First-principles data

Compound  Symmetry  Case  Theory  Remark  Result
tetragonal MoCo₃Ni₄ intermetallic  I4/mmm  (100) surface plane, 5.2 Å slab  r2SCAN  -  surface energy 2.59 J/m²
Co2AlGe  P4/mmm  neutral Al-on-Co antisite, 32-atom cell  r2SCAN  -  density of states within about 0.4 eV of the Fermi level 0.518 states/eV per atom
trigonal TiV₃C₂P₂  P3m1  -  PET-MAD-S 1.6 (machine-learned potential)  -  shear modulus (Hill average) 146.4 GPa; Young's modulus (Hill average) 356.5 GPa; elastic constant C11 351.4 GPa; elastic constant C12 117.6 GPa; elastic constant C13 139.4 GPa; elastic constant C33 409.0 GPa
orthorhombic In₃N₂P  Imm2  (100) surface plane, 7.4 Å slab  BEEF-vdW  doubtful: it includes the strain energy of another functional's geometry  surface energy 0.87 J/m²
triclinic Bi₃SbS₂Te₄  P1  -  HISS  -  theoretical widest gap near the Fermi level 0.818 eV; theoretical gap between filled and empty levels 0.818 eV
monoclinic hafnium zirconium oxide (Hf₃ZrO₈)  Pm  -  BEEF-vdW  -  theoretical widest gap near the Fermi level 3.373 eV; theoretical gap between filled and empty levels 3.373 eV
monoclinic InGa₃P₃Sb  Pm  -  GAM  -  formation energy -0.15 eV per atom
orthorhombic Cs₂PbBrI₃  Immm  (100) surface plane, 8.8 Å slab  PBEsol  -  surface energy 0.13 J/m²
rhombohedral La₂PtAl₃ intermetallic  R3̄m  lead on the aluminum site, site fraction 1/12  rev-vdW-DF2  -  density of states within about 0.4 eV of the Fermi level 0.612 states/eV per atom
TaSe2  P-6m2  sheet, 4 layers  rVV10  -  density of states within about 0.2 eV of the Fermi level 0.845 states/eV per atom
rhombohedral gallium aluminum arsenide (Ga₅Al₃As₈)  R3m  lead on the aluminum site (site 2 of 3), site fraction 1/9  WC  doubtful  net spin moment of the cell 0.359 μB; largest spin moment on one atom 0.060 μB
MAX-phase Ti₂GaN  -  mercury on the gallium site, site fraction 1/8  r2SCAN  -  density of states within about 0.4 eV of the Fermi level 0.423 states/eV per atom